DFT results

When Ba₄Cu₃O₉Sn (space group No. 223) is calculated with r2SCAN+U, the magnitude of the Cu quadrupole coupling constant is 19.5 MHz, the highest pure quadrupole resonance frequency of copper is 9.80 MHz, the main component Vzz of the EFG tensor at Sn is 0.091 ×10²¹ V/m² and the electric field gradient asymmetry η at the tin nucleus is 0.02.